{"compound": "HfS2 (P-3m1) with 5.56% of the S sites occupied by As (1.7×10²¹ cm⁻³)", "system": "layered bulk, neutral dopants in a periodic supercell, undoped r2SCAN+rVV10 lattice parameters, without SOC", "method": "HSE06 on r2SCAN+rVV10 geometries", "remark": "not checked against measurements; the valence band edge is ill-defined", "shift on doping of the lowest level into which the valence band edge splits (minority spin) [eV]": -0.239, "spectral weight of the lowest level into which the valence band edge splits (minority spin) [%]": 54, "shift on doping of the second-lowest level into which the valence band edge splits (minority spin) [eV]": 0.124, "spectral weight of the second-lowest level into which the valence band edge splits (minority spin) [%]": 8, "shift on doping of the third-lowest level into which the valence band edge splits (minority spin) [eV]": 1.307, "spectral weight of the third-lowest level into which the valence band edge splits (minority spin) [%]": 33}
{"compound": "interstitial Si near the interface of SiO2 on Si(001) (model 3)", "system": "1.0 Å into the amorphous SiO2 from interface 1, bonded to 3 O at charge +2, bonded to 1 H + 3 Si at charge 0", "method": "TASK", "remark": "one site in one model; one charge is only metastable; includes a wider rearrangement of the stack; the defect moves or rebonds away from this site; the same calculation in HSE06 missed its lab check", "transition level above valence band of Si (+2/0) [eV]": -1.39, "transition level above valence band of Si (+1/0) [eV]": -1.65}
{"compound": "Ga-Zn-O in the amorphous phase (Ga:Zn at. ratio 5:1)", "system": "O atom (neighbours Ga at 1.77 Å (which has 4 O), Ga at 1.79 Å (4 O); 2.09 Å from the defect) at an O vacancy (charge +2; the missing O was bonded to 3 Ga; nearest metals Ga at 1.6 Å, Ga at 2.2 Å, Ga at 2.6 Å, Ga at 3.3 Å and Ga at 3.4 Å)", "method": "r2SCAN with half a core hole", "remark": "such values missed their lab check; a learned potential made the glass; includes a lasting rearrangement of the glass", "shift of the onset of the O K-edge absorption (relative to the same atom without the defect) [eV]": -1.02, "shift of the centroid of the O K-edge absorption (relative to the same atom without the defect) [eV]": -0.36}
{"compound": "a Si vacancy with added 2 H near the interface of Si4O5N2 on Si(001)", "system": "1.0 Å into the Si from interface 1", "method": "HSE06", "remark": "one site in one model; includes a wider rearrangement of the stack; not checked against measurements", "binding energy (positive if bound) relative to 2 free H atoms (charge 0 before and after) [eV]": 6.42, "binding energy (positive if bound) relative to 2 free H atoms (Fermi level at the VBM of Si) [eV]": 6.02, "binding energy (positive if bound) relative to 2 free H atoms (Fermi level at mid-gap of Si) [eV]": 6.42, "binding energy (positive if bound) relative to 2 free H atoms (Fermi level at the CBM of Si) [eV]": 6.42}
{"compound": "sublimation 1/2 Hf2(C7H17N2O)2(OEt)6(s) → HfC13H32N2O4(g) (C7H17N2O has SMILES CN(C)CC([O-])CN(C)C)", "system": "hypothetical molecular crystal built by substitution in the Ti analogue's structure, P-1, 2 f.u. in the primitive cell, crystallographic disorder replaced by an ordered arrangement", "method": "PBE0-D4//rev-vdW-DF2", "remark": "the same calculation in rev-vdW-DF2 missed its lab check on differences between like compounds", "static sublimation energy (no vibrations) [kJ/mol]": 159.5, "sublimation enthalpy at 298 K (estimated as the static energy minus 2RT) [kJ/mol]": 154.5}
{"compound": "hydroxylated (0001) slab of hexagonal La2O3 bearing 10.0 OH per square nanometer of surface", "system": "reaction O-La(C5H5)2* + H2O → O-La(C5H5)(OH)* + CpH (co-reactant's ligand exchange; following O-H* + LaCp3 → O-La(C5H5)2* + CpH; the grafted La is bonded to one O and two OH of the surface), in-plane supercell area 1.20 nm²", "method": "HSE06-D3(BJ)//r2SCAN+rVV10", "remark": "not checked against measurements; the reference surface relaxed to a lower form; the surface rearranged as it relaxed", "adsorption energy before reaction (negative if bound) [eV]": -0.93, "reaction energy (from the separated reactants to the separated products) [eV]": 0.33, "reaction energy (from the separated reactants to the adsorbed products, before desorption) [eV]": -0.33, "desorption energy of the gaseous product [eV]": 0.66}
{"compound": "Ti(N(CH3)2)2Cl2 adsorbed on Si-terminated C54-TiSi2(111) precovered with 8.8 Si per nm²", "system": "slab cell with a surface area of 1.82 nm²", "method": "optB88-vdW//rev-vdW-DF2", "remark": "the same calculation in rev-vdW-DF2 missed its lab check on clean surfaces; the search may have missed a lower arrangement of the layer; the clean surface's cell may differ in width; it binds differently on the clean surface", "change in adsorption energy from the clean surface (positive if weaker) [eV]": 0.80}
{"compound": "a-HfO2/a-In3GaZn2O8 stack", "system": "O vacancy with added NH (charge 0; 0.1 Å into the amorphous In3GaZn2O8 from the interface; nearest its centre are H at 0.5 Å, N at 0.5 Å and Zn at 2.0 Å) in a stack", "method": "PBEsol on HSE06 geometries", "remark": "atoms' shifts narrowly missed their lab check; one small model of the interface; a lower structure may be missing", "initial-state Zn 2p binding-energy shift caused by the defect (one atom 2.0 Å from the defect's centre) [eV]": 0.00, "initial-state Hf 4f binding-energy shift caused by the defect (mean over 2 atoms 2.3 Å from the defect's centre) [eV]": -0.12, "initial-state O 1s binding-energy shift caused by the defect (one atom 2.4 Å from the defect's centre) [eV]": -0.02, "initial-state O 1s binding-energy shift caused by the defect (one atom 2.8 Å from the defect's centre, the lower in value of 2 sorts there) [eV]": -0.01, "initial-state O 1s binding-energy shift caused by the defect (one atom 2.8 Å from the defect's centre, the higher in value of 2 sorts there) [eV]": 0.05, "initial-state O 1s binding-energy shift caused by the defect (mean over 2 atoms 2.9 Å from the defect's centre, the lower in value of 2 sorts there) [eV]": -0.06}
{"compound": "bare wurtzite ZnO(10-10)", "system": "F atom (in F5W; bonded to W, and to Zn of the surface) of the adsorbed product of the step WF6 → WF5* + F*, coverage 0.75 per nm²", "method": "r2SCAN ΔSCF on r2SCAN+rVV10 geometries", "remark": "not checked against measurements; the product may have lower forms", "initial-state part of the F 1s shift (relative to F bonded to W in gaseous WF6) [eV]": -0.88}
{"compound": "β-Si3N4(10-10) with 4.5 NH2 and 4.5 NH per nm²", "system": "band of the Si-N stretch of NH2 bonded to Si (2 modes per cell) at the reacting site after the step N-H* + HfCl4 → N-HfCl3* + HCl, 1.3 nm² cell", "method": "rev-vdW-DF2", "remark": "not checked against measurements; the product may have lower forms", "infrared intensity (per cell, field normal to the surface) [km/mol]": 5.0}
{"compound": "La/Ta co-doped tetragonal ZrO2 (P42/nmc) with 6.25% La and 6.25% Ta on the cation sites", "system": "Zr28La2Ta2O64 SQS supercell, one configuration, matched to the polar phase's (001) plane at 0% biaxial strain, own lowest-energy orientation", "method": "PBEsol", "remark": "the same calculation in r2SCAN+rVV10 missed its lab check", "energy relative to the polar Pca21 film [meV per formula unit]": 13.2}
{"compound": "gas-phase ligand exchange Ni(EtCp)2 + AlCl3 → Ni(EtCp)Cl + Al(EtCp)Cl2", "method": "PW6B95-D3(BJ)//ωB97X-D3(BJ)", "remark": "not checked against measurements", "reaction enthalpy at 298 K [kJ/mol]": 44.4}
{"compound": "In-Zn-O in the amorphous phase (In:Zn at. ratio 1:2)", "system": "O atom (neighbours Zn at 1.89 Å (which has 4 O), Zn at 1.90 Å (4 O), In at 2.19 Å (5 O); 3.12 Å from the defect) at an O vacancy (charge 0; the missing O was bonded to 2 In and 2 Zn; nearest metals Zn at 1.5 Å, Zn at 1.6 Å, In at 2.3 Å, In at 2.6 Å and Zn at 2.9 Å)", "method": "LAK with a full core hole on r2SCAN geometries", "remark": "such values missed their lab check; a learned potential made the glass", "shift of the onset of the O K-edge absorption (relative to the same atom without the defect) [eV]": -0.37, "shift of the centroid of the O K-edge absorption (relative to the same atom without the defect) [eV]": 0.09}
{"compound": "individual zinc adatom on the surface of monolayer 1T-PtS2", "method": "rev-vdW-DF2", "remark": "the same calculation in r2SCAN+rVV10 missed its lab check on barriers", "hopping diffusion barrier in the easiest direction [eV]": 0.039}
{"compound": "SiCl4(ads) → SiCl3(ads) + Cl(ads) on Mo3Si(110) (Si termination, I precoverage 5.9 nm⁻²)", "system": "slab cell with a surface area of 1.35 nm²", "method": "r2SCAN+rVV10//rev-vdW-DF2", "remark": "the same calculation in rev-vdW-DF2 missed its lab check on clean surfaces' barriers; the layer rearranges into a higher form than its reference, and a lower one may exist; DFT didn't follow the whole path; the clean surface's value is doubtful", "energy of the transition state less that on the clean surface, both relative to the gas [eV]": 2.67}
{"compound": "monoclinic zirconia", "space_group": "P2_1/c", "system": "Nb_Zr-O_i complex, charge 0, spin 1/2, about C1 symmetry, nucleus: Zr with 7 O at 2.06 to 2.30 Å, 3.13 Å from the atom with the most spin", "method": "HSE06", "remark": "this charge is never the stable one; the isotropic part lacks core polarization", "axial ⁹¹Zr hyperfine coupling b (A∥ = a + 2b) [MHz]": 0.23}
{"compound": "dissociation of SiH2Cl2* into SiH2Cl* and Cl* on the Si-terminated NbSi2(10-12) surface precovered with 13.7 Si atoms/nm²", "system": "slab cell with a surface area of 1.53 nm²", "method": "rev-vdW-DF2", "remark": "this method missed its lab check on clean surfaces' barriers; the layer has a lower arrangement that the search missed; it binds differently on the clean surface", "energy of the transition state less that on the clean surface, both relative to the gas [eV]": 0.90}
{"compound": "amorphous Ga-Zn oxide (Ga:Zn = 1:1)", "system": "O atom (neighbours Ga at 1.90 Å (which has 4 O), Zn at 2.01 Å (4 O), Zn at 2.06 Å (4 O), Zn at 2.12 Å (4 O)), defect-free, quenched sample 8", "method": "LAK ΔSCF on r2SCAN geometries", "remark": "not checked against measurements; a learned potential made the glass", "core-level O 1s binding-energy shift (relative to its element's mean in the defect-free film) [eV]": 0.30}
{"compound": "Si(CH3)3(OCH(CH2N(CH3)2)(CH3)) adsorbed on Cu(111)", "method": "detailed balance with unit sticking on r2SCAN+rVV10//rev-vdW-DF2", "remark": "the same calculation in rev-vdW-DF2 missed its lab check on binding energies", "log10 of the desorption rate constant in s⁻¹ (200 °C)": 6.0, "log10 of the desorption rate constant in s⁻¹ (300 °C)": 8.2, "log10 of the desorption rate constant in s⁻¹ (400 °C)": 9.6}
{"compound": "uncovered (110) face of tungsten", "system": "I atom (in I3Ti; bonded to Ti, and to 3 W of the surface; one of 2 alike) of reacted TiI4 (split into I3Ti (on W) and I (on W)), surface concentration Γ = 0.88 nm⁻²", "method": "RPBE ΔSCF on r2SCAN+rVV10 geometries", "remark": "not checked against measurements; other products may be lower", "core-level I 3d5/2 binding-energy shift (relative to I bonded to Ti in gaseous titanium tetraiodide, after adding the adsorbate-free surface's work function) [eV]": -0.92}
{"compound": "gas-phase ligand-exchange reaction WO2Cl2 + SiH2I2 → WO2ClI + SiH2ClI", "method": "PBE0-D3(BJ)//ωB97X-D3(BJ)", "remark": "not checked against measurements", "activation enthalpy at 298 K (from separated reactants, singlet path) [kJ/mol]": 82.8}
{"compound": "O interstitial near the HfO2–Si(001) interface", "system": "7.1 Å into the amorphous HfO2 from interface 2, the lower (001) face of Si against HfO2, bonded to 2 Hf + 1 O at charge 0, bonded to 3 Hf at charge -2", "method": "HSE06", "remark": "one site in one model", "net spin moment (charge state 0) [μB]": 0.00, "length of the O atom's shortest bond, to O (charge state 0) [Å]": 1.417, "intrinsic atomic orbital (IAO) charge of the O atom (charge state 0) [e]": -0.39}
{"compound": "initially unpassivated InP(110) with hydrogen adsorbed to an areal density of 10.9 atoms/nm²", "system": "1.47 nm² slab cell", "method": "RPBE//r2SCAN+rVV10", "remark": "a rebuilt layer, which a real surface needn't reach; r2SCAN+rVV10 missed its lab check on level shifts", "shift of the vacuum level from the unmodified surface (against the potential deep in the slab) [eV]": -0.62}
{"compound": "Si–Si bond rupture in aqueous medium with OH⁻ as the etching species (silicon represented by the cluster Si(SiH3)(OH)2–SiH3)", "system": "+1 explicit H2O, [etchant] = 1 M, associative route", "method": "PBE0-D3(BJ)/SMD//B3LYP-D4", "remark": "this method missed its lab check; with so few waters the separated reactants lie too high, so the etchant seems too reactive", "Gibbs energy of the reactant complex relative to the separated reactants (25 °C) [kJ/mol]": -32.4, "Gibbs energy of the first transition state relative to the separated reactants (Si-O forms and 2 H transfers, 25 °C) [kJ/mol]": 14.6, "Gibbs energy of the first intermediate relative to the separated reactants (adduct, 25 °C) [kJ/mol]": -17.7, "Gibbs energy of the second transition state relative to the separated reactants (Si-Si breaks, 25 °C) [kJ/mol]": -10.4, "Gibbs energy of the second intermediate relative to the separated reactants (with the bond broken and a new group on the center, 25 °C) [kJ/mol]": -44.7, "Gibbs energy of the third transition state relative to the separated reactants (H transfer, 25 °C) [kJ/mol]": -37.3}